compound	space group	case	functional	remark	result
AuGaTe$_{2}$	I$\bar{4}$2d, no. 122	-	r²SCAN	-	unit-cell edge length a 6.259 Å; length of lattice vector c 12.28 Å
tantalum disulphide (TaS$_{2}$)	R$\bar{3}$m, no. 166	point defect Zn$_\text{Ta}$, doped with 12.5% zinc	r2SCAN+D3(BJ)	-	unit-cell edge length a 3.405 Å; length of lattice vector c 35.52 Å; average nearest-neighbor distance at the 6-coordinate dopant site 2.469 Å; ΔV$_{atom}$/V$_{atom}$ 1.345 %
Ti2NbB4	Immm	Ta substituting for Nb, 1 in 5	r²SCAN	-	unit-cell edge length a 3.061 Å; lattice constant b 3.283 Å; length of lattice vector c 13.81 Å; average nearest-neighbor distance at the 12-coordinate dopant site 2.438 Å; ΔV$_{atom}$/V$_{atom}$ -0.130 %
thortveitite-type YPS	-	point defect Zn$_\text{Si}$, substitution level 1/6	HSE	-	unit-cell edge length a 6.828 Å; lattice constant b 9.231 Å; length of lattice vector c 4.816 Å; average nearest-neighbor distance at the 4-coordinate dopant site 1.913 Å; ΔV$_{atom}$/V$_{atom}$ 3.518 %
TiCoSi	P$\bar{6}$2m, no. 189	point defect Cd$_\text{Si}$ (next to 3 Co and 6 Ti), substitution level 1/9	r²SCAN	-	unit-cell edge length a 6.050 Å; length of lattice vector c 3.707 Å; average nearest-neighbor distance at the 9-coordinate dopant site 2.633 Å; ΔV$_{atom}$/V$_{atom}$ 2.716 %
Bi$_{2}$Fe$_{4}$O$_{9}$	Pbam, no. 55	point defect Cl$_\text{O}$ (site 1 of 4), substitution level 1/18	r²SCAN	not the ground state	unit-cell edge length a 8.145 Å; lattice constant b 8.548 Å; length of lattice vector c 6.114 Å; average nearest-neighbor distance at the 2-coordinate dopant site 2.320 Å; ΔV$_{atom}$/V$_{atom}$ 3.403 %
RbK2BiI6	R3	-	HSE	-	unit-cell edge length a 8.784 Å; length of lattice vector c 22.95 Å
Ba$_{2}$ZnAsSb	P2$_{1}$/m, no. 11	-	HSE	-	unit-cell edge length a 7.944 Å; lattice constant b 4.635 Å; length of lattice vector c 10.06 Å; calculated density 5.024 g/cm3; average nearest-neighbor distance 2.765 Å; β (conventional cell) 106.7 °
Cu$_{2}$HgSiS$_{2}$Te$_{2}$	C2, no. 5	point defect Zn$_\text{Cu}$, substitution level 1/8	r²SCAN	-	unit-cell edge length a 12.14 Å; lattice constant b 5.918 Å; length of lattice vector c 5.907 Å; average nearest-neighbor distance at the 4-coordinate dopant site 2.518 Å; ΔV$_{atom}$/V$_{atom}$ 1.597 %
Ti$_{6}$Al$_{7}$	R$\bar{3}$m, no. 166	point defect Ge$_\text{Al}$ (6-fold site), substitution level 1/28	r²SCAN	-	unit-cell edge length a 5.130 Å; length of lattice vector c 27.41 Å; average nearest-neighbor distance at the 6-coordinate dopant site 2.632 Å; ΔV$_{atom}$/V$_{atom}$ -0.133 %
MoGeSi	Fmm2, no. 42	-	r²SCAN	-	unit-cell edge length a 4.614 Å; lattice constant b 13.85 Å; length of lattice vector c 7.997 Å; calculated density 7.671 g/cm3; average nearest-neighbor distance 2.609 Å; average distance from Mo to its 10 nearest neighbors 2.659 Å
GaAl3N4	P21	Ge substituting for Al (site 2 of 3), 1 in 12	r²SCAN	-	unit-cell edge length a 5.430 Å; lattice constant b 5.089 Å; length of lattice vector c 6.274 Å; average nearest-neighbor distance at the 4-coordinate dopant site 1.999 Å; ΔV$_{atom}$/V$_{atom}$ 1.788 %
Na$_{2}$Li$_{2}$CaBi$_{2}$	R$\bar{3}$m, no. 166	-	r²SCAN	-	unit-cell edge length a 4.945 Å; length of lattice vector c 26.32 Å
YSc4N5	R-3m	O substituting for N (site 1 of 3), 1 in 15	r²SCAN	-	unit-cell edge length a 3.240 Å; length of lattice vector c 39.72 Å; average nearest-neighbor distance at the 6-coordinate dopant site 2.361 Å; ΔV$_{atom}$/V$_{atom}$ -0.407 %
9R-barium ruthenium trioxide	-	point defect Lu$_\text{Ru}$ (site 1 of 2), substitution level 1/6	r²SCAN	-	unit-cell edge length a 5.778 Å; length of lattice vector c 22.11 Å; average nearest-neighbor distance at the 6-coordinate dopant site 2.180 Å; ΔV$_{atom}$/V$_{atom}$ 3.549 %
Ta$_{3}$AlC$_{2}$ MAX phase	-	point defect Pt$_\text{Al}$, substitution level 1/8	r²SCAN	-	unit-cell edge length a 3.094 Å; length of lattice vector c 19.18 Å; average nearest-neighbor distance at the 12-coordinate dopant site 2.976 Å; ΔV$_{atom}$/V$_{atom}$ 0.279 %
In$_{8}$Te$_{2}$Se$_{3}$S$_{3}$	Pm, no. 6	-	r2SCAN+D3(BJ)	-	unit-cell edge length a 6.974 Å; lattice constant b 4.044 Å; length of lattice vector c 17.16 Å
ZrTi4	C2/m	W substituting for Ti, 1 in 24	r²SCAN	-	unit-cell edge length a 9.320 Å; lattice constant b 4.216 Å; length of lattice vector c 6.583 Å; average nearest-neighbor distance at the 12-coordinate dopant site 2.947 Å; ΔV$_{atom}$/V$_{atom}$ -0.476 %
WIr$_{2}$Pd	P$\bar{6}$m2, no. 187	point defect Ag$_\text{Pd}$, +0.75% (0001) epitaxial strain, dopant fraction 1/9	GGA-PBEsol	-	unit-cell edge length a 2.775 Å; length of lattice vector c 8.864 Å; average nearest-neighbor distance at the 12-coordinate dopant site 2.803 Å; ΔV$_{atom}$/V$_{atom}$ 0.201 %
trinickel silicide (Ni$_{3}$Si)	Pm$\bar{3}$m, no. 221	point defect Li$_\text{Ni}$, substitution level 1/24	r²SCAN	-	unit-cell edge length a 3.466 Å; average nearest-neighbor distance at the 12-coordinate dopant site 2.453 Å; ΔV$_{atom}$/V$_{atom}$ 0.107 %
copper germanium telluride (Cu$_{2}$GeTe$_{3}$)	-	(010) surface slab, thickness t ≈ 13 Å	GGA-PBEsol	-	unit-cell edge length a 4.269 Å; lattice constant b 5.862 Å; average nearest-neighbor distance 2.509 Å; vertical height h between the lowest and highest atoms 10.80 Å
Ba4Ti3O10	Fmm2	Se substituting for O (site 3 of 4), 1 in 20	r²SCAN	-	unit-cell edge length a 5.939 Å; lattice constant b 28.77 Å; length of lattice vector c 5.987 Å; mean separation between the doped site and its nearest neighbour (NN) 2.401 Å; ΔV$_{atom}$/V$_{atom}$ 7.441 %
ordered Hf$_{0.5}$Ti$_{0.5}$Se$_{2}$	Imma, no. 74	-	r²SCAN	-	unit-cell edge length a 7.335 Å; lattice constant b 7.570 Å; length of lattice vector c 10.52 Å
ordered Zr$_{0.5}$Ti$_{0.5}$Se$_{2}$	P2/m, no. 10	point defect Na$_\text{Ti}$, doped with 12.5% sodium	r2SCAN+rVV10	-	unit-cell edge length a 6.061 Å; lattice constant b 3.703 Å; length of lattice vector c 6.383 Å; average nearest-neighbor distance at the 6-coordinate dopant site 2.834 Å; ΔV$_{atom}$/V$_{atom}$ 0.167 %